{"compound": "Eu2O2(SO4)", "space_group": "C2/c", "observed": "Debye temperature = 360 K (powder, calorimetric, common value for Y, La, Eu compounds, ±50 K)", "method": "HSE06", "Debye temperature [K]": 393}